## Sn3Mo2Ge in Fmm2, #42, on the lattice of Mo2Sn3Pb
PET-OMat-S (machine-learned potential) results
lowest optical phonon at the zone centre (negative if imaginary): 82.28 cm⁻¹